At the PBEsol level, orthorhombic Ti2IrRh3Sn2 (space group C222) shows an energy of formation of -0.73 eV per atom.